Formula  Symmetry  Method  Remark  Electron effective mass m* [m₀]
NaCrSe2  R3m  r2SCAN meta-GGA  -  0.42
Ca2PdPtO6  P312  GGA-PBEsol  doubtful  1.67
Na2TiTeO6  R-3  N12  -  0.60
SrNiTeO6  P312  r²SCAN+rVV10  -  2.25
CdZn3Se2Te2  Cm  r²SCAN+D3(BJ)  -  0.13
Y4ScAlO9  P21/c  r2SCAN meta-GGA  -  0.61
BeTl2GeTe4  I-42m  GGA-PBEsol  -  0.58
InGaAlAs3  P3m1  r2SCAN meta-GGA  -  0.06